* orthorhombic AlIn2As2Sb (space group Imm2), uniaxial [001] strain of +2%, laterally clamped: DFT (LDA) E_strain 2.647 meV atom⁻¹, uniaxial stress (+ tensile, − compressive) 1.575 GPa
* WSSe, nanosheet, -0.8% in-plane biaxial strain: DFT (PBEsol) E_strain 2.151 meV atom⁻¹, mean in-plane 2D stress (positive = tensile) -1.394 N/m